Simulation summary

| Formula | System | Functional | Remark | Result |
|---|---|---|---|---|
| thermally driven Rh ALD on the (111) face of rhodium with Rh[MeC(NMe)2](CO)₂, NH₃ and H₂ dosed in that order | doses: 10 Pa for 2 s then 100 Pa for 10 s then 100 Pa for 10 s, with 5 s purges, Me-amd: N,N'-dimethylacetamidinate | a mean-field microkinetic model on RPBE//rev-vdW-DF2 (worse than guessing on published processes) | this model missed its lab check; the model has no sink for the precursor's carbon, so any that stays limits growth; self-limited growth, with solid C favoured; growth that counts as self-limited may still rise with the dose | net Rh growth per cycle (400 °C) 30 atoms/nm² |
| thermal ALD of RhSi on Si-terminated MnP-type RhSi(011) (axes b < a < c) from Rh(acac)(CO)2, then SiH2I2 | doses: 10 Pa for 2 s then 100 Pa for 10 s, with 5 s purges, acac: acetylacetonate | a mean-field microkinetic model on optB88-vdW//rev-vdW-DF2 (worse than guessing on published processes) | this model missed its lab check; growth from the precursor alone may be false; the precursor already loosens a ligand as it lands; the model has no sink for the precursor's carbon, so any that stays limits growth; some by-products' volatility is assumed; no growth of RhSi, with solid C favoured; that may be false, as this functional puts deposition too far uphill; not yet steady | net Rh growth per cycle (100 °C) 0.016 atoms/nm²; net Si growth per cycle (100 °C) 0.00 atoms/nm² |